Simulation summary

Within transition-state theory on r²SCAN+rVV10 (no better than guessing on published processes), the initial uptake of (2,4-dimethylpentadienyl)(ethylcyclopentadienyl)ruthenium after the inhibitor trimethoxy(propyl)silane (100 Pa; a full layer wherever it stays) on bare ruthenium(0001) versus amorphous SiO2, OH coverage 4.1 nm⁻² (precursor partial pressure 10 Pa) (remark: this method missed its lab check on sticking probabilities; first steps on ideal surfaces, not a film's selectivity; one patch of a glass that a learned potential made; the limits are for a further step that takes 1 s or no time; the slab has a lower form; this approach missed its lab check on selectivity; uptake on Ru(0001) may be too high; uptake on SiO2 is rough) is found to have a lower estimate of log10 of the relative uptake rate, Ru(0001) vs. SiO2, at T = 150 °C of -17.1 and an upper limit of log10(R_Ru(0001)/R_SiO2) for uptake at 150 °C of -9.3.